Computed values

CaF2-type cobalt disilicide, under +4.5% shear between [110] and [001] by LDA → DOS within ~0.2 eV of E_F 0.342 states/eV per atom, mean magnitude of the group velocity on the Fermi surface 7.372 10⁵ m/s, strain energy 7.951 meV atom⁻¹, tangential stress 4.445 GPa
monoclinic ordered WTiSi1.5Ge0.5 (No. 6) by PBEsol → DOS within ~0.2 eV of E_F 0.437 states/eV per atom, polycrystalline shear modulus in the Voigt-Reuss-Hill approximation 89.84 GPa, modulus of elasticity (Hill average) 230.9 GPa, Poisson's ratio (Voigt–Reuss–Hill average) 0.285, speed of sound (longitudinal, polycrystalline) 5.866 km s⁻¹, polycrystalline shear wave velocity 3.216 km s⁻¹
ScWV4 (F-43m) by MS2 (remark: doubtful: the average over energy may be far from the value at the Fermi level itself, and can even change the other way) → DOS within ~0.2 eV of E_F 1.921 states/eV per atom
Cu4MnSe4 (I-42m), at 16 GPa by PBEsol+SOC → DOS within ~0.2 eV of E_F 0.314 states/eV per atom, largest on-site spin moment 3.087 μB, maximum absolute m_orb over all atomic sites 0.020 μB
hexagonal ZnNb2C (No. 194), +2% (10-10) biaxial strain by PBEsol → DOS within ~0.2 eV of E_F 0.369 states/eV per atom, strain energy 10.76 meV atom⁻¹, mean in-plane stress (negative in compression) 5.756 GPa
hexagonal Ti3Y (No. 194), at the lattice parameters of YZr3 by PBEsol → DOS within ~0.2 eV of E_F 1.795 states/eV per atom
hexagonal IrPdGe (No. 186) by HSE06 → DOS within ~0.2 eV of E_F 0.309 states/eV per atom
LaPdTe (P-6m2) by PBEsol → DOS within ~0.2 eV of E_F 0.785 states/eV per atom, mean magnitude of the group velocity on the Fermi surface 3.363 10⁵ m/s, polycrystalline shear modulus in the Voigt-Reuss-Hill approximation 42.99 GPa, modulus of elasticity (Hill average) 111.1 GPa, C11 171.6 GPa, C12 91.29 GPa
tetragonal Zn4LuMg2 (No. 139) by rVV10 → DOS within ~0.2 eV of E_F 0.340 states/eV per atom
tetragonal Au4AgBa2As3 (No. 115) by rSCAN → DOS within ~0.2 eV of E_F 0.295 states/eV per atom
tetragonal Ga6PdLa (No. 123) by PBEsol+U+SOC (remark: doubtful) → DOS within ~0.2 eV of E_F 0.297 states/eV per atom
CaHg2Sb2 (P-3m1) by PBEsol → DOS within ~0.2 eV of E_F 0.156 states/eV per atom, C11 69.95 GPa, C12 43.47 GPa, C13 27.23 GPa, C33 59.91 GPa, C44 -0.85 GPa
Ir4CuAl3 (P4/mmm) by LDA → DOS within ~0.2 eV of E_F 0.364 states/eV per atom
tetragonal Mo2W2Ta (No. 139) by r2SCAN → DOS within ~0.2 eV of E_F 0.335 states/eV per atom, polarization-averaged intraband plasma energy 6.140 eV, bare in-plane plasma frequency ω_p,ab 6.332 eV, unscreened plasma frequency along c 5.737 eV, direction-averaged ρλ 11.63 10⁻¹⁶ Ω m², ab-plane ρ × λ 10.99 10⁻¹⁶ Ω m²
TaMnIr2 (I-4m2) by PBEsol (remark: not the ground state) → DOS within ~0.2 eV of E_F 0.823 states/eV per atom, mean magnitude of the group velocity on the Fermi surface 2.974 10⁵ m/s, spin polarization around the Fermi energy 2.11 %, polycrystalline shear modulus in the Voigt-Reuss-Hill approximation 130.9 GPa, modulus of elasticity (Hill average) 338.1 GPa, C11 420.3 GPa
Ca2MgGa3 (R-3m), on the lattice of Ca2MgAl3 by r2SCAN+D3(BJ)-ATM → DOS within ~0.2 eV of E_F 0.447 states/eV per atom
orthorhombic TiW3 (No. 25) by PBEsol (remark: doubtful) → DOS within ~0.2 eV of E_F 0.883 states/eV per atom
rock-salt ZrC (Fm-3m) by WC → DOS within ~0.2 eV of E_F 0.155 states/eV per atom, mean magnitude of the group velocity on the Fermi surface 5.587 10⁵ m/s
A15 AlV3, +1.5% uniaxial deformation along [110] by mBEEF (remark: doubtful: the cell isn't fully relaxed) → DOS within ~0.2 eV of E_F 1.204 states/eV per atom, spin polarization around the Fermi energy -20.89 %, largest on-site spin moment 0.482 μB, strain energy 2.224 meV atom⁻¹, tension-positive uniaxial stress -0.635 GPa
tetragonal Pd2Al (No. 139), at the lattice parameters of AlAu2 by HISS → DOS within ~0.2 eV of E_F 0.317 states/eV per atom, mean magnitude of the group velocity on the Fermi surface 9.645 10⁵ m/s
tetragonal BiAg3S4 (No. 121) by LDA → DOS within ~0.2 eV of E_F 0.536 states/eV per atom
tetragonal Ga2Co (No. 123), (110) in-plane biaxial strain of +2%, no out-of-plane cell relaxation by rMGGAC → DOS within ~0.2 eV of E_F 0.541 states/eV per atom, mean magnitude of the group velocity on the Fermi surface 5.287 10⁵ m/s
MgNbZnNi (F-43m) by PBEsol → DOS within ~0.2 eV of E_F 0.638 states/eV per atom, mean magnitude of the group velocity on the Fermi surface 3.153 10⁵ m/s, polycrystalline shear modulus in the Voigt-Reuss-Hill approximation 54.86 GPa, modulus of elasticity (Hill average) 145.0 GPa, C11 176.6 GPa, C12 114.4 GPa
tetragonal GaIn2Zr (No. 139) by PBEsol+SOC → DOS within ~0.2 eV of E_F 0.311 states/eV per atom, mean magnitude of the group velocity on the Fermi surface 6.984 10⁵ m/s